Simulation summary

CuAl3 (010) surface (R-3m, #166), thickness t = 4.2 Å / r2SCAN meta-GGA (remark: doubtful) / density of states within about 0.2 eV of the Fermi level 0.330 states/eV per atom
GaAl2Sb3 (P3m1, #156) / DFT (PBEsol) / lattice constant a 4.345 Å / lattice constant c 10.63 Å
ordered Sc2Se0.5Te2.5 (Cm, #8), 2D sheet, 1-layer slab / HSEsol / calculated smallest direct gap 0.982 eV
tetragonal SrHfO3 (100) surface (I4/mcm, #140), thickness t = 5.8 Å / DFT (PBE) / electron affinity 1.8 eV